[DFT (r2SCAN)] YSc4N5 (I4/m): heat of formation = -2.13 eV atom⁻¹
[DFT (r2SCAN)] double perovskite In2MnNiO6, (010) slab, 10.6 Å film: total magnetic moment per atom = 0.50 μ_B/atom
[DFT (r2SCAN)] Pt4S3Se5, Bi substituting for Pt (site 4 of 4) in a sheet, 8.33% Bi (remark: doubtful): EA = 4.86 eV
[hybrid DFT (HSE06)] intermetallic Co6NiPd (Pmm2): calculated band gap Eg = 0.00 eV
[DFT-LDA] KLaSSe (R3m): hole effective mass (harmonic mean over directions) = 0.712 m_0
[hybrid DFT (HSE06)] rubidium osmium oxide Rb2OsO4 (I-42m), (101) slab, 10.2 Å film: mean nearest-neighbour (NN) spacing = 2.073 Å, distance between the top and bottom atomic planes of the slab = 8.153 Å, minimum atomic pair distance r_min = 1.758 Å
[DFT (PBEsol)] barium platinum arsenide Ba6PtAs2 (P-1), palladium substituting for platinum, 1 in 4: density of states N(E) averaged over approximately EF ± 0.4 eV = 0.776 states/eV per atom
[BLYP] Cs3K3H4F2 (C2) (remark: doubtful: it includes the strain energy of another functional's geometry): heat of formation = -1.05 eV atom⁻¹
[DFT (r2SCAN)] platinum lead silicide Pt5PbSi (P4/mmm), bismuth substituting for silicon, 1 in 4: a-axis length = 4.046 Å, unit cell dimension c = 7.310 Å, mean distance between the dopant and its 8 nearest neighbours = 2.670 Å, relative change in volume per atom = 3.895 %
[rev-vdW-DF2] Zr4PtGa (I422), (100) surface, 6.7 Å film: density of states N(E) averaged over approximately EF ± 0.2 eV = 0.963 states/eV per atom
[DFT (r2SCAN)] PuCl3 (P63/m) (remark: doubtful): density of states N(E) averaged over approximately EF ± 0.2 eV = 1.238 states/eV per atom, spin polarization near EF = 100 %
[hybrid DFT (HSE06)] intermetallic LaIrSn3 (I4mm), (100) slab, 11.9 Å film (remark: doubtful: it includes the strain energy of another functional's geometry): specific surface energy = 0.83 J/m^2
[DFT (PBEsol)] intermetallic MnIr4 (I4/m), (110) slab, 8.5 Å film (remark: not the ground state): total magnetic moment per atom = 0.56 μ_B/atom
[hybrid DFT (HSE06)] NiAuSn4 (P4/mmm), (101) surface, 14.9 Å film (remark: doubtful: it includes the strain energy of another functional's geometry): specific surface energy = 0.50 J/m^2
[DFT-LDA] Cu3Au-type PtCu3: density of states N(E) averaged over approximately EF ± 0.4 eV = 0.488 states/eV per atom
[DFT (PBEsol)] BaPd2Au (R-3m): second-order elastic constant C13 = 13.95 GPa, second-order elastic constant C33 = 89.42 GPa, second-order elastic constant C44 = 6.40 GPa, Poisson's ratio (Voigt–Reuss–Hill average) = 0.323